PBEsol gives the (110) facet of BaY2Ag3 intermetallic (P4/mmm, No. 123) (7.9 Å film) an average DOS within approximately ±0.2 eV of the Fermi level of 1.051 states/eV per atom. PBEsol predicts that YNi3Cu9 intermetallic (P-1, No. 2) has an average DOS within approximately ±0.4 eV of the Fermi level of 0.528 states/eV per atom. PBEsol gives CoAg2Cu intermetallic (Pmm2, No. 25) an average DOS within approximately ±0.4 eV of the Fermi level of 0.884 states/eV per atom, a spin polarisation of the electronic states near the Fermi level of -65.01 % and a maximum site-projected spin moment of 1.678 μB. PBEsol gives ordered ZnS0.4Se0.2Te0.4 (I-4m2, No. 119) a hole conductivity effective mass (directional harmonic mean) of 0.251 mₑ, a polycrystalline shear modulus in the Voigt-Reuss-Hill approximation of 28.02 GPa, a Young's modulus E in the Hill approximation of 73.14 GPa, a second-order elastic constant C11 of 109.5 GPa and a second-order elastic constant C12 of 30.07 GPa.